Simulation summary

Task: estimate the r2SCAN result for trigonal La₁₀ZnAgPb₆ in P3̄1m (remark: doubtful: the cell and its end members may not have kept one structure).
Answer: energy of mixing from La5ZnPb3 and La5AgPb3 in the P63/mcm structure 2.482 meV/atom